Calculated properties

Formula; Symmetry; Theory; Result
NiPd3Te8; C2/m; r2SCAN+rVV10; "Te 5p orbital occupancy per atom 4.1; centroid of the occupied Te 5p PDOS (E_F = 0) -3.54 eV"
V4AlC2As; P-6m2; r2SCAN; "As 4s orbital occupancy per atom 1.6; centroid of the occupied As 4s PDOS (E_F = 0) -12.26 eV; As 4p orbital occupancy per atom 3.6; centroid of the occupied As 4p PDOS (E_F = 0) -4.64 eV"
Y2ZnO4; Fd-3m; r2SCAN; "Y 4d orbital occupancy per atom 1.2; occupied Y 4d band centre relative to the VBM -1.86 eV; Zn 3d orbital occupancy per atom 10; occupied Zn 3d band centre relative to the VBM -4.16 eV; O 2p orbital occupancy per atom 5.0; occupied O 2p band centre relative to the VBM -1.35 eV"
K3Tl2RhO6; C2/m; r2SCAN; "Rh 4d orbital occupancy per atom 7.2; occupied Rh 4d band centre relative to the VBM -2.23 eV; O 2p orbital occupancy per atom 5.0; occupied O 2p band centre relative to the VBM -3.05 eV"
CaAg2Ge; Cmc2_1; r2SCAN; "Ag 4d orbital occupancy per atom 9.8; centroid of the occupied Ag 4d PDOS (E_F = 0) -5.14 eV; Ge 4s orbital occupancy per atom 1.7; centroid of the occupied Ge 4s PDOS (E_F = 0) -8.48 eV; Ge 4p orbital occupancy per atom 3.8; centroid of the occupied Ge 4p PDOS (E_F = 0) -2.43 eV"
Rb2TlNpBr6; P21/c; r2SCAN+U; "Rb 4p orbital occupancy per atom 6.0; occupied Rb 4p band centre relative to the VBM -10.52 eV; Tl 6s orbital occupancy per atom 1.9; occupied Tl 6s band centre relative to the VBM -4.28 eV; Tl 6p orbital occupancy per atom 0.8; Np 6d orbital occupancy per atom 1.7"
Y2Pt5Zn5; Pmmm; r2SCAN; "Y 4d orbital occupancy per atom 2.1; centroid of the occupied Y 4d PDOS (E_F = 0) -2.89 eV; Pt 5d orbital occupancy per atom 9.2; centroid of the occupied Pt 5d PDOS (E_F = 0) -3.39 eV; Zn 3d orbital occupancy per atom 10; centroid of the occupied Zn 3d PDOS (E_F = 0) -7.55 eV"
Pt2MnIn; Pmmn; r2SCAN; "In 5p orbital occupancy per atom 2.4; centroid of the occupied In 5p PDOS (E_F = 0) -4.29 eV"